formula; symmetry; theory; remark; result
Co7In; Fm-3m; PBEsol+SOC; doubtful; DOS within ~0.2 eV of E_F 1.636 states/eV per atom
HfCu₂MgTe₄; I4̄2m, tetragonal; WC; -; "C11 64.52 GPa; C12 50.38 GPa; C13 47.62 GPa; C33 68.70 GPa"
Co₂Ir₅SiGe₃; P3m1, trigonal; MACE-MPA-0 (machine-learned potential); -; mean atomic volume 14.6 A^3/atom
CdRhSr₂N; P4/mmm, tetragonal; r2SCAN; -; "C33 260.1 GPa; C44 31.81 GPa; Poisson's ratio from the Hill-averaged bulk and shear moduli 0.274; v_L (polycrystal) 4.388 km s⁻¹; transverse wave speed c_T in a polycrystalline solid 2.447 km s⁻¹; θ_D from the mean sound velocity 285.8 K"